First-principles data

## Sr2V2O7 (C2/m), free holes
HSE06 + spin-orbit coupling results
highest power factor over relaxation time (300 K): 8.4 ×10¹⁰ W/(m K² s)
highest power factor over relaxation time (600 K): 15 ×10¹⁰ W/(m K² s)
highest power factor over relaxation time (900 K): 15 ×10¹⁰ W/(m K² s)

## Bi2AsS2 (C2/m), holes
r2SCAN + spin-orbit coupling results
remark: The undoped crystal's own electrons and holes change the coefficient by 10 μV/K or more up to 10¹⁹ per cm³ at 300 K, up to 10¹⁹ at 600 K and up to 10²⁰ at 900 K, and the second set's often at heavier doping and lower temperature too. Those values, of which some even have their sign reversed, hang on the gap, and on giving electrons and holes the same relaxation time. r2SCAN usually makes a gap too narrow. HSE06 gives these bands a gap of 0.12 eV
highest power factor over relaxation time (300 K): 3.0 ×10¹⁰ W/(m K² s)
highest power factor over relaxation time (600 K): 5.1 ×10¹⁰ W/(m K² s)
highest power factor over relaxation time (900 K): 8.7 ×10¹⁰ W/(m K² s)